We ran PET-OMat-S (machine-learned potential) on ordered Zr0.5Ti0.5Si (P21/m, No. 11) and found that its lowest optical phonon at the zone centre (negative if imaginary) is 162.2 cm⁻¹.
We ran PET-OMat-S (machine-learned potential) on Zn2Hg3S3Se2 (Cm, No. 8) and found that its lowest optical phonon at the zone centre (negative if imaginary) is 24.31 cm⁻¹.